DFT results

## Mg4Sc3TiRh4Pt4 (P-42m)
PBEsol results
volume: 16 Å³/atom

## HfZr6In (P-6m2), point defect Ne(i)^{0}, supercell of 24 atoms
r²SCAN results
largest shift of a host atom: 0.267 Å

## MgNi2In (P6_3/mmc)
PBEsol results
bulk modulus: 115 GPa

## Ti4NiAg (P4/mmm)
MACE-MPA-0 (machine-learned potential) results
elastic constant C44: 78.40 GPa
Poisson's ratio (Hill average): 0.328
longitudinal speed of sound in a polycrystal: 5.744 km/s
transverse speed of sound in a polycrystal: 2.904 km/s
elastic Debye temperature: 384.6 K

## LaOsGe3 (I4mm), point defect Sn(Ge) (6-fold site), with 3.7% tin
HSE06 results
density of states within about 0.4 eV of the Fermi level: 0.292 states/eV per atom

## PtNi3GeSi3 (R3), neutral Ge vacancy, 32-atom cell
r²SCAN results
density of states within about 0.4 eV of the Fermi level: 0.327 states/eV per atom

## YWN3 (C2/c), (001) surface, 11.6 Å film
TM results
ionization energy: 5.6 eV

## NbAu (P4/mmm), (110) surface, 8.0 Å thin film
PBEsol results
surface energy: 2.1 J/m2

## Ti4Mo3Al9 (P4/mmm), neutral Ti vacancy (site 2 of 3), 32-atom cell
r²SCAN results
mean outward shift of the defect site's first shell of neighbours: -0.030 Å
largest shift of a host atom: 0.043 Å

## TiPt4Ni3Si8 (Pm), point defect Ru(Pt) (site 2 of 4), 1-in-8 replacement
r²SCAN results
lattice constant a: 5.969 Å
lattice constant b: 3.444 Å
lattice constant c: 10.88 Å
mean distance from the doped site to its 10 nearest neighbours: 2.613 Å
change in volume per atom: -0.727 %

## MgRhCoSi (F-43m), point defect Mg(Co)^{0}, supercell of 32 atoms
r²SCAN results
mean outward shift of the defect site's first shell of neighbours: 0.084 Å
largest shift of a host atom: 0.094 Å

## Cd2Hg2ZnS5 (I-4m2)
PBEsol results
elastic Debye temperature: 208.6 K

## SrPdSn3 (I4mm), point defect v(Sn)^{0} (9-fold site), supercell of 25 atoms
r2SCAN+SOC results
density of states within about 0.4 eV of the Fermi level: 0.352 states/eV per atom

## TiHfTaSe6 (P3m1), point defect H(i)^{0}, supercell of 36 atoms
r2SCAN-L results
density of states within about 0.4 eV of the Fermi level: 0.408 states/eV per atom

## Pb7SnS8 (P4/mmm), point defect As(S) (site 3 of 4), 1-in-16 replacement
r²SCAN results
lattice constant a: 5.937 Å
lattice constant c: 11.95 Å
mean distance from the doped site to its 6 nearest neighbours: 2.956 Å
change in volume per atom: -0.354 %

## A15 Nb3Pt (Pm-3n), point defect Gd(Nb), 1-in-24 replacement
HSE06 results
substitution energy: 1.1 eV

## Ag3VS3Se (R3m), Mg substituting for Ag, 1 in 12
HSE06 results
substitution energy: -2.4 eV

## Zn2PAt (I-42d)
PET-MAD-S 1.6 (machine-learned potential) results
bulk modulus: 43 GPa

## ordered Mg0.5Cd0.5Se (Cm), point defect Ag(Cd) (site 2 of 2), 1-in-8 replacement
HISS results
calculated widest gap near the Fermi level: 2.028 eV
calculated gap between filled and empty levels: 0.561 eV
net spin moment of the cell: 1 μB
largest spin moment on one atom: 0.248 μB

## In7P3As4 (R3), point defect O(P), 1-in-6 replacement
r²SCAN results
lattice constant a: 11.17 Å
lattice constant c: 10.34 Å
mean distance from the doped site to its 4 nearest neighbours: 2.297 Å
change in volume per atom: -2.445 %

## chalcopyrite zinc silicon diarsenide, point defect Nb(Zn), 1-in-10 replacement
DD-RSH-CAM results
calculated widest gap near the Fermi level: 0.579 eV
calculated gap between filled and empty levels: 0.579 eV
net spin moment of the cell: 1 μB
largest spin moment on one atom: 0.728 μB
measured: undoped ZnSiAs2 (chalcopyrite, I-42d): band gap 1.7 eV (300 K, direct)

## SnGe3Se4S4 (P1)
SevenNet-l3i5+D3(BJ) (machine-learned potential) results
formation energy: -0.3 eV/atom

## CsSr2Nb3O10 (P4/mmm), point defect Ir(Nb) (6-fold site), 1-in-6 replacement
RS-DDH results
calculated widest gap near the Fermi level: 0.877 eV
calculated gap between filled and empty levels: 0.000 eV
net spin moment of the cell: 2 μB
largest spin moment on one atom: 1.091 μB

## terbium oxide telluride (I4/mmm), (101) surface, 7.4 Å thin film
PBEsol results
density of states within about 0.2 eV of the Fermi level: 2.447 states/eV per atom
spin polarisation near the Fermi level: -99.91 %
largest spin moment on one atom: 5.788 μB

## Y4NbN5 (I4), (110) surface, 5.3 Å film
HSE06 results
remark: doubtful: it includes the strain energy of another functional's geometry
surface energy: 1.8 J/m2

## PdNb2Te6 (C2/m), two-dimensional (2D) nanosheet, layer count 2
r2SCAN+D3(BJ) results
density of states within about 0.2 eV of the Fermi level: 0.273 states/eV per atom

## VCrMnGe (F-43m)
PBEsol results
remark: doubtful
formation energy: -0.2 eV/atom

## La2PtCu3Al4 (C222), point defect Pb(Al) (site 2 of 3), 1-in-12 replacement
r2SCAN+rVV10 results
substitution energy: 0.4 eV

## Mo2SSe2Te (R3m), point defect S(Te)^{0}, supercell of 24 atoms
r2SCAN+rVV10 results
mean outward shift of the defect site's first shell of neighbours: -0.053 Å
largest shift of a host atom: 0.055 Å

## Ni2Cu3Al2In3 (Cm)
PBEsol results
calculated band gap: 0.0 eV

## BaBi4O6Cl2 (I4/mmm), point defect v(Bi)^{0} (site 1 of 2), 26-atom cell, chemical potentials of the pure elements
mBEEF results
remark: doubtful: it includes the strain energy of another functional's geometry
formation energy: 4.4 eV

## La5Ga2 (Ibam), (100) surface, 7.9 Å thin film
PBEsol results
surface energy: 1.0 J/m2